Calculated properties

- sodalite-type Al₆Cd₄O₁₂S: HISS computed largest gap near EF 5.124 eV, computed gap between the highest occupied and lowest unoccupied levels 5.124 eV
- Ga₂B₄As₃Sb₃ [P3m1]: r2SCAN meta-GGA computed largest gap near EF 0.367 eV, computed gap between the highest occupied and lowest unoccupied levels 0.367 eV
- Li2CN2 [I4/mmm], (100) surface, 3.7 Å film: r2SCAN meta-GGA computed direct gap Eg,dir 4.071 eV
- MoP [P6̄m2], Zn atom occupying a Mo lattice site (Zn_Mo), substituted fraction x = 1/27: HSE06 hybrid DFT ΔE_sub 3.2 eV
- Zr₃Co₂Si₄ [C2/m], Sc atom occupying a Zr lattice site (Sc_Zr) (13-fold site), substituted fraction x = 1/9: HSE06 hybrid DFT ΔE_sub 0.1 eV
- CdCa₂As₂ [Cmc2₁], neutral As vacancy defect (Vac_As) (8-fold site), relative to the pure elements, supercell of 30 atoms: mBEEF (remark: doubtful: it includes the strain energy of another functional's geometry) ΔEf 3.1 eV
- Mo3Cr [Pm-3n]: r2SCAN+SOC average DOS within approximately ±0.4 eV of the Fermi level 0.672 states/eV per atom
- GaNiZr [P6̄2m]: PET-OMat-S (machine-learned potential) heat of formation -0.7 eV atom⁻¹
- Ag₄Au [I4/mmm]: r2SCAN meta-GGA cell volume per atom 17 Å³/atom
- TaW2MoS8 [Cm], Se substituting for S (site 1 of 8), 1 in 32: r2SCAN+D3(BJ) lattice parameter a 25.18 Å, cell parameter along the b axis 3.215 Å, unit cell dimension c 5.573 Å, average of the 3 shortest interatomic distances from the doping site 2.533 Å, ΔV_atom/V_atom 0.428 %
- GaRh₂CaSi(100) [P4/nmm], 8.2 Å slab: r2SCAN meta-GGA computed Eg 0.0 eV
- AlZnPd₄Zr₂ [P3̄m1], neutral Al vacancy defect (Vac_Al), relative to the pure elements, supercell of 72 atoms: HSE06 hybrid DFT (remark: doubtful: it includes the strain energy of another functional's geometry) ΔEf 2.7 eV